Calculations on La3GeS2 [Immm] with MACE-MPA-0 (machine-learned potential) yield a volume per atom of 27.3 Å³ per atom.

Calculations on RhIn2 [Fm-3m, #225] with rMS-RPBEl yield a volume per atom of 21.1 Å³ per atom.